| crystal | space group | system | method | remark | surface energy [J/m2] |
|---|---|---|---|---|---|
| AgAu5(10-10) | P-62m, no. 189 | 4.3 Å thick | r²SCAN+SOC | doubtful: it includes the strain energy of another functional's geometry | 1.2 |
| beta-AlPt(110) | - | 10.8 Å thick | DFT-r2SCAN | - | 1.1 |
| PdMnNb2(110) | P4/mmm, no. 123 | 6.1 Å thick | HSE03 | doubtful: it includes the strain energy of another functional's geometry | 2.3 |
| CuCrS2 (copper chromium disulfide) | R3m, no. 160 | (11-20) slab, 6.9 Å thick | DFT-PBEsol | - | 0.8 |
| AgBaAsTe3(110) | P21/m, no. 11 | 7.8 Å thick | DFT-PBEsol | - | 0.4 |
| Ir6TiMg5(001) | Immm, no. 71 | 19.5 Å thick | HISS | doubtful: it includes the strain energy of another functional's geometry | 1.9 |
| orthorhombic copper germanide(001) | - | 4.5 Å thick | DFT-HSE06 | doubtful: it includes the strain energy of another functional's geometry | 0.9 |
| Nb8Fe | Fmmm | (010) surface, 19.4 Å film | HISS | doubtful: it includes the strain energy of another functional's geometry | 2.6 |
| Rb3RhH6 | Fm-3m | (110) surface, 12.2 Å film | DFT-r2SCAN | - | 0.4 |
| CoIr2Sc3(10-10) | P-3m1, no. 164 | 7.7 Å thick | DFT-HSE06 | doubtful: it includes the strain energy of another functional's geometry | 2.2 |
| InMgBa4(110) | P4/mmm, no. 123 | 9.0 Å thick | DFT-HSE06 | doubtful: it includes the strain energy of another functional's geometry | 0.4 |
| CuAlSe2 | P42/m | (101) surface, 12.5 Å film | PET-MAD-S 1.6 (machine-learned potential) | - | 0.4 |
| Na3Ca2BiO6 | Fddd | (001) surface, 5.0 Å film | LAK | doubtful: it includes the strain energy of another functional's geometry | 1.2 |
| TiMo8 | C2/m | (100) surface, 12.0 Å film | DFT-PBEsol | - | 3.4 |
| SnCu3(0001) | P63/mmc, no. 194 | 8.5 Å thick | WC | doubtful: it includes the strain energy of another functional's geometry | 1.1 |
| Ga3RuCa2(10-10) | P63/mmc, no. 194 | 4.7 Å thick | PET-OMAD-S (machine-learned potential) | - | 0.8 |
| RhKF6(11-20) | R-3, no. 148 | 3.7 Å thick | DFT-HSE06 | - | 0.1 |
| HoKS2(11-20) | R-3m, no. 166 | 6.0 Å thick | PET-OMat-S (machine-learned potential) | not the ground state | 0.7 |
| V6Ta7(10-11) | R-3m, no. 166 | 8.6 Å thick | r²SCAN+rVV10 | - | 3.1 |
| Co2Zr3Mg(110) | P4/mmm, no. 123 | 8.6 Å thick | DFT (LDA) | doubtful: it includes the strain energy of another functional's geometry | 1.6 |
| Hf2N (dihafnium nitride) | Pnnm, no. 58 | (010) slab, 8.2 Å thick | DFT-r2SCAN | - | 2.7 |
| NiCu2Al | I-4m2 | (100) surface, 3.6 Å film | MS-PBEl | doubtful: it includes the strain energy of another functional's geometry | 1.9 |
| vanadium dioxide(R) | - | (110) slab, 6.4 Å thick | DFT-PBEsol | - | 0.4 |
| Pd8W(100) | I4/mmm, no. 139 | 8.2 Å thick | EAM (force field) | - | 1.7 |